{"compound": "O2 dissociation (O2* → 2 O*) on Rh(211) with 1.7 preadsorbed Cp ligands per nm²", "system": "slab cell with a surface area of 1.78 nm²", "method": "rev-vdW-DF2", "remark": "this method missed its lab check on clean surfaces' barriers; the search may have missed a lower arrangement of the layer", "reverse reaction barrier with respect to separately adsorbed products [eV]": 2.63}
{"compound": "HfZrO4", "space_group": "Pc", "system": "F on O's site next to La on Zr's site, polar orthorhombic phase, Hf and Zr in alternate (001) planes, charge -1, spin 1/2, on the O site with 1 Hf and 2 Zr at a mean 2.11 Å, about C1 symmetry, nucleus: Hf with 7 O at 2.06 to 2.23 Å, 3.38 Å from the atom with the most spin", "method": "PBEsol on HSE06 geometries", "remark": "this charge is never the stable one", "net spin within the atom's Voronoi cell [electrons]": 0.028}
{"compound": "surface reaction Si2H6(ads) → 2 SiH3(ads) on Si-terminated NiSi2(111) with 5.2 CH2CHCH2 per nm² coadsorbed", "system": "slab cell with a surface area of 1.15 nm²", "method": "RPBE//rev-vdW-DF2", "remark": "the surface itself rearranges; the layer rearranges into a lower form than its reference; the layer has a lower arrangement that the search missed; counts from the reactant's rearranged layer; the search may have missed a lower arrangement of the layer; no saddle, and the path may rise further; the reactant is unbound in this method, so this means little", "barrier along the proposed path, relative to the adsorbed reactant [eV]": 2.96}
{"compound": "hafnon (HfSiO4)", "system": "pair made of a F-for-O substitution and H at an interstitial site, charge -1, spin 1/2, about C1 symmetry, nucleus: Hf with 7 O at 2.16 to 2.34 Å and 1 F at 2.26 Å, with the most spin", "method": "PBEsol on HSE06 geometries", "remark": "hardly checked against measurements for such a metal; this charge is never the stable one; the orbital term is left out, and may be large; the isotropic part lacks core polarization", "A_iso(¹⁷⁷Hf) [MHz]": 4.24, "¹⁷⁷Hf anisotropic hyperfine parameter b (A∥ = a + 2b) [MHz]": -11.2}
{"compound": "reaction C2H2* → 2 CH* on Al-terminated θ-CuAl2(001) precovered with 5.5 N per nm²", "system": "slab cell with a surface area of 1.46 nm²", "method": "RPBE//rev-vdW-DF2", "remark": "the barrier may be too high, as the path starts above the reactants' lowest state; the surface itself rearranges; the layer rearranges into a higher form than its reference, and a lower one may exist", "change in apparent activation energy relative to the clean surface, both measured from the gas phase [eV]": 0.15}
{"compound": "transition state of the gas-phase ligand exchange Ir(cod)Cp + Al(CH3)3 → Ir(CH3)(cod) + Al(CH3)2Cp", "system": "singlet path; cod: 1,5-cyclooctadiene", "method": "ωB97X-D3(BJ)", "Al-C distance (forming bond) [Å]": 3.01, "Mayer bond index for the forming Al-C bond": 0.12}
{"compound": "Si(111), with one OH on each top Si atom", "system": "ordered monolayer of the aminosilane C16H37NSi (O-H* + R-SiMe2(NMe2) → O-SiMe2R* + HNMe2, R = dodecyl), 2.61 molecules per nm², 1 per cell", "method": "BEEF-vdW on rev-vdW-DF2 geometries", "remark": "not checked against measurements", "energy of reaction per attached molecule starting from the unfunctionalised substrate and the gas (negative if downhill) [eV]": -1.38}
{"compound": "the aqueous conversion of [Hf(C6H10NO4)(OH)(H2O)2] (distorted capped trigonal prismatic, singlet, ligand bound by 2 alcohol O, 1 amine N and 1 carboxyl O) to [Hf(C6H11NO4)(OH)2] (octahedral, singlet, ligand bound by 1 alcohol O, 1 alcohol OH, 1 amine N and 1 carboxyl O, protonated at coordinated alcohol O)", "system": "balanced by liquid water; ligand, in any protonation state: bicinate", "method": "PBE0-D3(BJ)/SMD//B3LYP-D4 with no outer waters", "remark": "not checked against measurements", "standard Gibbs energy change (ΔG°, 25 °C) [kJ/mol]": -10.8}
{"compound": "amorphous In-Ga oxide (In:Ga = 1:5)", "system": "O atom (bonded to 3 Ga at 1.88 to 1.92 Å), defect-free, quenched sample 4", "method": "r2SCAN", "remark": "such values missed their lab check; a learned potential made the glass", "NQCC C_Q for ¹⁷O [MHz]": 5.45, "quadrupole asymmetry parameter η": 0.56}
{"compound": "Nb_5/α-cristobalite SiO2(101), F coverage 4.9 per nm²", "system": "most stable cluster geometry obtained, surface reaction not included", "method": "PBEsol", "remark": "the same calculation in r2SCAN+rVV10 missed its lab check; rests on an intact structure that is metastable against reacting with the surface", "average adatom–adatom binding energy per atom of the cluster, isolated-adatom reference (positive = attractive) [eV]": 4.37, "detachment energy of one atom to an isolated adatom [eV]": 5.74, "formation energy per atom with respect to bulk metal [eV]": 2.92, "dissociation energy into adsorbed 3-atom and 2-atom clusters [eV]": 5.38}
{"compound": "nitrided 4H-SiC/SiO2 stack with (0001) and (000-1) interfaces", "system": "C atom (bonded to 4 Si at 1.87 to 1.90 Å; 2.4 Å from the defect's centre; 3.3 Å into the 4H-SiC from the interface at the C face (000-1) of 4H-SiC) at interstitial H (charge 0; spin moment 1 μB; 2.1 Å into the 4H-SiC from the interface at the C face (000-1) of 4H-SiC) in a stack", "method": "PBEsol ΔSCF on HSE06 geometries", "remark": "atoms' shifts narrowly missed their lab check; one small model of the interface; the mean of any spin-split line", "C 1s CLS vs. the same atom with the defect absent [eV]": -0.21}
{"compound": "short-circuited TiN(001)/PbZr0.5Ti0.5O3(001)/TiN(001) heterostructure with PbZr0.5Ti0.5O3 in the tetragonal P4mm phase", "system": "16 cation planes thick, ending in (Zr,Ti)O2 below and PbO above, ordered alloy, rock-salt TiN strained to fit the film, abrupt single-domain model, polarized toward the top interface", "method": "LDA on r²SCAN+rVV10 geometries", "remark": "not checked against measurements; the electrode is strained by up to 5.5%; sensitive to spin; a band edge may be pinned at the Fermi level", "through-thickness electric field in the film (positive along P, negative against it) [MV/cm]": -0.1}
{"compound": "PF3 adlayer on the Al-terminated Ni2Al3(10-11) surface", "system": "slab cell with a surface area of 1.21 nm²", "method": "rev-vdW-DF2", "remark": "at best metastable in rev-vdW-DF2; a lone adsorbate has a lower form", "work function at a coverage of 0.8 per nm² [eV]": 3.98, "mean Bader partial charge summed over each adsorbate, at 0.8 adsorbates per square nanometer [e]": -0.36}
{"compound": "amorphous ternary oxide containing gallium and zinc in a mole ratio of 2 to 1", "system": "Zn atom (neighbours O at 1.87, 1.92 and 1.93 Å; nearest metal Ga at 3.01 Å; 2.61 Å from the defect) at an O vacancy (charge +2; the missing O was bonded to 2 Ga and 1 Zn; nearest metals Zn at 2.6 Å, Zn at 3.0 Å, Ga at 3.1 Å, Ga at 3.2 Å and Ga at 3.6 Å)", "method": "r2SCAN", "remark": "not checked against measurements; a learned potential made the glass; without the cell's charged background, about 0.2 eV higher per unit of positive charge; with the core hole its sign may differ", "ΔE_B(Zn 1s, initial state) with respect to the pristine-film Zn average [eV]": 1.05, "ΔE_B(Zn 1s, initial state) with respect to the same site in the defect-free cell [eV]": 0.91}
{"compound": "the reaction CCHCHCHCCHCHC* → CHCHCCHCHCHC* + C* on Pt(111)", "method": "harmonic transition-state theory on RPBE//rev-vdW-DF2", "log10 of the forward rate constant in s⁻¹ at 200 °C": -2.6, "log10 of the forward rate constant in s⁻¹ at 300 °C": 0.1, "log10 of the forward rate constant in s⁻¹ at 400 °C": 2.0, "base-10 logarithm of the per-site reverse rate constant in s⁻¹ at 300 °C and unit coverages": 1.4}
{"compound": "an N dangling bond (backed by three Ga) with added F near the interface of SiO2 on the polar faces of GaN", "system": "1.0 Å into the GaN from interface 2, the N face, (000-1), of GaN against SiO2", "method": "r2SCAN", "remark": "one site in one model; the site was built around H, so may be tight; a lower structure may be missing; the passivant doesn't stay bonded at the defect; the defect moves or rebonds away from this site; not checked against measurements", "dissociation energy to interstitial F 4.9 Å inside the GaN, Fermi level at the middle of the GaN band gap [eV]": 1.36, "binding energy of F (positive for bound) referenced to the F interstitial 4.9 Å deep in GaN, E_F at the conduction-band minimum of GaN [eV]": 0.82}
{"compound": "(110) surface of CuCl", "system": "ligand transfer Cl* + Zn(CH3)2 → CH3* + ZnCl(CH3), which hands CH3 to a top Cu atom (originally bonded to 3 Cl), 1.60 nm² slab cell", "method": "r²SCAN+rVV10", "remark": "the whole slab distorted, so it may not be the real surface", "Bader charge of the reacting Cu atom in the activated complex [e]": 0.47, "Bader charge of the reacting Cl atom in the activated complex [e]": -0.64, "Bader charge of the reacting Zn atom in the activated complex [e]": 0.92, "Bader charge of the reacting C atom in the activated complex [e]": -0.37}
{"compound": "CdTe", "system": "pair made of a F-for-Te substitution and a Cd vacancy, charge +1, atom: Te with 1 Te at 2.81 Å and 2 Cd at 2.87 to 2.91 Å, 2.2 Å from the defect", "method": "r²SCAN ΔSCF", "remark": "such values missed their lab check, which had only other elements", "Te 3d initial-state CLS vs. defect-free bulk [eV]": 0.77}
{"compound": "organosilicate glass (SiCOH) with one methyl group to three Si (modelled as Si30C10O55H30)", "system": "reaction Si-O + H2S → Si-SH + H-O of one molecule with one Si-O bond, at one 1.63 Å bond picked for a low product, with the attacked Si bonded to 3 O and 1 C, and the leaving O to 2 Si at an angle of 151° to the bond", "method": "r²SCAN+rVV10", "remark": "this method missed its lab check on reaction energies; the glass is a bond-switching model", "Gibbs free energy of reaction at 25 °C with each gas at 1 bar [eV]": 0.57, "Gibbs free energy of reaction at 400 °C with each gas at 1 bar [eV]": 1.15, "Gibbs free energy of reaction at 900 °C with each gas at 1 bar [eV]": 1.88}
{"compound": "amorphous In-Zn oxide (In:Zn = 1:1)", "system": "O atom (bonded to 2 In and 2 Zn; 3.70 Å from the defect) at interstitial H (charge -1; as a hydroxyl; nearest metals Zn at 2.3 Å, In at 2.5 Å, Zn at 2.5 Å, Zn at 2.7 Å and In at 3.0 Å)", "method": "r2SCAN", "remark": "not checked against measurements; a learned potential made the glass; it may ionize in a larger cell; metals trap two of the electrons, and in HSE06 such forms are almost never as stable as charge +1; includes a lasting rearrangement of the glass; without the cell's charged background, about 0.2 eV higher per unit of positive charge; with the core hole its sign may differ", "ΔE_B(O 1s, initial state) with respect to the pristine-film O average [eV]": -0.08, "ΔE_B(O 1s, initial state) with respect to the same site in the defect-free cell [eV]": 0.21}
{"compound": "AlN", "system": "Co-for-Al substitution, charge +1, spin 5/2, about C3v symmetry, nucleus: Al with 4 N at 1.89 Å, 4.99 Å from the atom with the most spin", "method": "PBEsol on HSE06 geometries", "remark": "the isotropic part lacks core polarization", "isotropic component of the aluminum-27 hyperfine interaction [MHz]": 0.15, "²⁷Al dipolar hyperfine coupling b (A_∥ = a_iso + 2b) [MHz]": 0.16}
{"compound": "wurtzite GaN", "space_group": "P63mc", "system": "Li on Ga's site next to Zn on Ga's site, net spin 1 μB at charge 0 and 2 μB at charge -1, in a metastable form at charge -1", "method": "HSE06", "remark": "from an extrapolated curve; such values missed their lab check", "E_rel (q = -1, from the q = 0 geometry) [eV]": 1.02, "electron–phonon coupling strength (Huang–Rhys factor) in charge state -1, from the geometry of charge state 0": 33}
{"compound": "KTaO3 with the perovskite structure", "system": "(110) film at +2% biaxial strain, space group Cmm2", "method": "PBEsol", "remark": "not checked against measurements", "lowest optical phonon frequency at q = 0 (20-atom cell, no non-analytic correction) [cm-1]": 58, "highest long-wavelength optical phonon frequency (20-atom cell, no longitudinal-transverse splitting) [cm-1]": 892}
{"compound": "splitting of Zr(OH)3-OZr(OH)3 (model cluster for ZrO2) at its Zr–O bond by the HF2⁻ anion together with the NH4⁺ cation in aqueous medium", "system": "with 3 extra waters treated explicitly, 1 mol L⁻¹ preassembled etchant, metal first coordinates the incoming group", "method": "PBE0-D3(BJ)/SMD//B3LYP-D4", "remark": "this method missed its lab check; includes the metal's uptake of water; the metal may hold too few waters; forms with a further bridge, which can be much lower, were left out", "Gibbs free energy of the product complex relative to the separated reactants at 25 °C [kJ/mol]": -101.8}